Calculated properties

We ran r2SCAN on Sc3Co2Pt intermetallic in P4/mmm, No. 123 and found that its CIELAB lightness is 73, its a* (CIELAB colour) is 1, its CIELAB b* is -2 and its CIE 1976 a,b chroma is 3. We ran r²SCAN+rVV10 on Mg2AgGeTe4 in I-42m, No. 121 and found that its mean Bader charge on silver atoms is 0.14 e, its mean Bader charge on magnesium atoms is 1.60 e, its mean Bader charge on germanium atoms is 0.47 e and its mean Bader charge on tellurium atoms is -0.95 e. When yttrium iridium boride (Y2Ir5B4) in Fmmm, No. 69 is calculated with r2SCAN, the mean Bader charge on yttrium atoms is 1.81 e, the mean Bader charge on iridium atoms is -0.77 e and the mean Bader charge on boron atoms is 0.05 e. When Ho2RhIn8 in P4/mmm is calculated with r2SCAN, the absorptive part of the interband relative permittivity at 3 eV is 12 and the absorptive part of the interband relative permittivity at 5 eV is 6.8.